First-principles data

Formula & System & Method & Remark & Work function Φ [eV] & Modification-induced work function change, ΔΦ [eV] \\
\hline
Mo(100) surface carrying 7.6 adsorbed bromine atoms per nm², with no termination before adsorption & 0.79 nm² cell & rev-vdW-DF2//r2SCAN+rVV10 & r2SCAN+rVV10 missed its lab check on level shifts; r2SCAN+rVV10's magnetism here may be an artefact & 4.68 & 0.32 \\